cesium sodium lanthanum chloride (Cs₂NaLaCl₆) [P4/mmm], under 2 GPa pressure by DFT (LDA) (remark: doubtful) -> hole mass (harmonic mean over directions) 3.383 m_e